Q: What does optB88-vdW give for TeS3 (space group No. 229)?
A: The atomic volume is 21.7 A^3/atom.

Q: What does MACE-MPA-0+D3(BJ) (machine-learned potential) give for a neutral N monovacancy (site 1 of 2) in Y2Sc3AlN6 (space group No. 12) (pure-element reservoirs, 36-atom supercell)?
A: The ΔEf is 3.00 eV.

Q: What does DFT (r2SCAN) give for the (110) surface of NiW (space group P4/mmm) (7.5 Å film)?
A: The work function φ is 4.41 eV.

Task: estimate the DFT (LDA) result for the (100) surface plane of TiGeSi (space group No. 43) (film thickness 6.1 Å).
Answer: electronic density of states near the Fermi level (within about 0.4 eV) 0.787 states/eV per atom